Computed values

low-density a-InGaZnO4 model with ρ = 4.75 g·cm⁻³, O atom (bonded to 2 In and 2 Zn; 3.26 Å from the defect) at interstitial H (charge +1; as a hydroxyl; nearest metals Zn at 2.5 Å, In at 2.6 Å, Zn at 2.6 Å, In at 2.8 Å and In at 3.0 Å) by r2SCAN meta-GGA (remark: not checked against measurements; a learned potential made the glass; without the cell's charged background, about 0.2 eV higher per unit of positive charge; with the core hole its sign may differ) → initial-state ΔBE(O 1s) vs. the O mean in the defect-free film 0.37 eV, initial-state O 1s core-level binding energy shift relative to the same atom in the defect-free structure 0.27 eV